First-principles data

bare Ru(0001), reaction [CHO2]* + Ru(tmm)(CO)3 → [CHO2]Ru(tmm)(CO)2* + CO (Ru(tmm)(CO)3 = tricarbonyl(trimethylenemethane)ruthenium) at a full inhibitor layer of HCOOH (bound by HCOOH → CHO2* + ½ H2; 7.6 per nm²), less one molecule per cell,, 1.57 nm² cell
functional: optB88-vdW//r²SCAN+rVV10
remark: not checked against measurements; from a constrained structure, not a true saddle
TS energy relative to separated reactants: 1.78 eV
E_TS − E_IS, with the adsorbed state as initial state (IS): 2.56 eV

vitreous SiO2, reaction Si-O + HBr → Si-Br + H-O of one molecule with one Si-O bond, on average for 3 bonds taken as representative
functional: r²SCAN on r²SCAN+rVV10 geometries
remark: barely checked against measurements; a learned potential made the glass; probably about 0.2 eV too low, to judge by coupled cluster on molecules; at some sites the attacked bond doesn't fully break
transition-state energy relative to the gas-phase molecule and pristine glass: 1.98 eV
ΔE‡ relative to the molecule's lowest minimum beside the bond: 1.71 eV

a-Si3N4 with 4.3 NH2/nm² and 4.3 NH/nm², reaction [C2H3O2]* + MoO2(acac)2 → acac* + [C2H3O2]MoO2(acac) (MoO2(acac)2 = bis(acetylacetonato)dioxomolybdenum) at a full inhibitor layer of acetic acid (bound by AcOH + NH2* → C2H3O2* + NH3; 4.3 per nm²), 1.16 nm² surface unit cell
functional: HSE06-D3(BJ)//r²SCAN+rVV10
remark: not checked against measurements; a higher saddle may lie on the way; from a constrained structure, not a true saddle; its edge-sharing tetrahedra may be unusually reactive; one patch of a glass that a learned potential made; the slab has a lower form
TS energy relative to separated reactants: 2.35 eV
E_TS − E_IS, with the adsorbed state as initial state (IS): 3.46 eV

bare (110) face of tungsten, reaction Mo(NMe2)4 → Mo(NMe2)3* + NMe2* (Mo(NMe2)4 = tetrakis(dimethylamido)molybdenum), 1.13 nm² surface unit cell
functional: r²SCAN+rVV10
remark: this method missed its lab check on barriers; a higher saddle may lie on the way; other bonds change too
TS energy relative to separated reactants: -4.81 eV

amorphous Al2O3, reaction Al-O + CH3OH → Al-OCH3 + H-O of one molecule with one Al-O bond, at one 1.73 Å bond picked for a low transition state, with the attacked Al bonded to 4 O, and the leaving O to 3 Al at angles of 127° and 134° to the bond
functional: rev-vdW-DF2 on r²SCAN+rVV10 geometries
remark: barely checked against measurements; a learned potential made the glass; other bonds change too; probably about 0.2 eV too low, to judge by coupled cluster on molecules; the search is unsure in glasses with a metal; the attacked bond doesn't fully break; includes a lasting rearrangement of the glass
transition-state energy relative to the gas-phase molecule and pristine glass: 1.59 eV

bare (100) face of copper, reaction HfCl4 → HfCl3* + Cl* at a full inhibitor layer of (dimethylamino)trimethylsilane (bound by SiMe3(NMe2) → SiC5H14N* + ½ H2; 2.0 per nm²), 1.01 nm² surface unit cell
functional: r²SCAN+rVV10
remark: not checked against measurements; the inhibitors move aside, over an unknown barrier; the top may be a constrained point on the way into the layer
TS energy relative to separated reactants: -0.10 eV
shift of the transition-state energy by the inhibitor, inhibited less uninhibited surface, each at its best site: 1.26 eV

hydroxylated (-111) surface of monoclinic ZrO2, with 4.5 bridging OH groups per nm², reaction [C2H5O]* + Hf(NMe2)4 → NMe2* + [C2H5O]Hf(NMe2)3 (Hf(NMe2)4 = tetrakis(dimethylamido)hafnium) at a full inhibitor layer of ethanol (bound by EtOH + OH* → C2H5O* + H2O; 4.5 per nm²), 1.33 nm² surface unit cell
functional: ωB97M-V//r²SCAN+rVV10
remark: not checked against measurements; from a constrained structure, not a true saddle
TS energy relative to separated reactants: 0.38 eV
E_TS − E_IS, with the adsorbed state as initial state (IS): 1.13 eV

amorphous Ta2O5 with 4.7 OH/nm², reaction O-H* + Hf(NMe2)4 → O-Hf(NMe2)3* + HNMe2 (Hf(NMe2)4 = tetrakis(dimethylamido)hafnium) at a full inhibitor layer of acetylacetone (enol) (bound by Hacac + OH* → C5H7O2* + H2O; 3.1 per nm²), less one molecule per cell,, 1.27 nm² surface unit cell
functional: r²SCAN+rVV10
remark: not checked against measurements; one patch of a glass that a learned potential made; other bonds change too; the slab has a lower form
TS energy relative to separated reactants: -2.23 eV
reaction energy from the separated reactants to the adsorbed products: -2.75 eV
energy of the separated products relative to the separated reactants: -1.93 eV

amorphous HfO2 with 6.7 OH per nm², reaction O-[C3H9Si]* + Hf(NMe2)4 → O-Hf(NMe2)3* + [C3H9Si]NMe2 (Hf(NMe2)4 = tetrakis(dimethylamido)hafnium) at a full inhibitor layer of chlorotrimethylsilane (bound by SiMe3Cl + H* → SiC3H9* + HCl; 2.5 per nm²), 1.19 nm² cell
functional: r²SCAN+rVV10
remark: not checked against measurements; an unconfirmed saddle; one patch of a glass that a learned potential made; other bonds change too
TS energy relative to separated reactants: 0.83 eV
E_TS − E_IS, with the adsorbed state as initial state (IS): 1.74 eV

Si(100) (2×1) reconstructed surface with every dimer atom capped by one H, reaction [C4H10O3P]* + Ru(tmm)(CO)3 → [C4H10O3P]Ru(tmm)(CO)2* + CO (Ru(tmm)(CO)3 = tricarbonyl(trimethylenemethane)ruthenium) at a full inhibitor layer of butylphosphonic acid (bound by BuPO3H2 + H* → PC4H10O3* + H2; 5.1 per nm²), 1.18 nm² surface unit cell
functional: rev-vdW-DF2//r²SCAN+rVV10
remark: not checked against measurements; from a constrained structure, not a true saddle
TS energy relative to separated reactants: 5.79 eV
E_TS − E_IS, with the adsorbed state as initial state (IS): 6.18 eV

organosilicate glass (SiCOH) with 25% of the bridging O atoms replaced by CH2 (Si32C16O48H32 supercell), reaction Si-C + NH3 → Si-NH2 + H-C of one molecule with one Si-C bond, at a typical Si–C linkage of 1.87 Å, target Si bonded to 2 O and 2 C, leaving C to 2 H and 2 Si, with Si–C–X angles of 108°, 108° and 120°
functional: PBE0-D3(BJ) on r²SCAN+rVV10 geometries
remark: barely checked against measurements; the glass is a bond-switching model; probably about 0.2 eV too low, to judge by coupled cluster on molecules
transition-state energy relative to the gas-phase molecule and pristine glass: 2.43 eV
ΔE‡ relative to the molecule's lowest minimum beside the bond: 2.67 eV

TiN(100) (clean surface), reaction Ru(C6H6)(chd) → Ru(chd)* + C6H6* (Ru(C6H6)(chd) = (benzene)(1,3-cyclohexadiene)ruthenium) at a full inhibitor layer of bis(dimethylamino)dimethylsilane (bound by SiMe2(NMe2)2 → SiC4H12N* + C2H6N*; 1.1 per nm²), less one molecule per cell,, 1.78 nm² surface unit cell
functional: r²SCAN+rVV10
remark: not checked against measurements; from a constrained structure, not a true saddle
TS energy relative to separated reactants: -0.40 eV
E_TS − E_IS, with the adsorbed state as initial state (IS): 0.57 eV
shift of the transition-state energy by the inhibitor, inhibited less uninhibited surface, each at its best site: 0.57 eV